Computed values

[GGA-PBEsol] HfOsGe (P-62m) (remark: not checked against measurements; the lattice has imaginary phonons at 295 K in one or more functionals): Fermi surface area (both spin channels included) = 19.5 Å⁻², vF (Fermi-surface average) = 5.37 ×10⁵ m/s, DOS at EF = 0.421 states/(eV atom)
[HSE06] orthorhombic InLu2Ni2 (Cmmm, no. 65), cell chosen so that a < b (remark: not checked against measurements): Fermi surface area (both spin channels included) = 23.2 Å⁻², vF (Fermi-surface average) = 7.54 ×10⁵ m/s, DOS at EF = 0.422 states/(eV atom)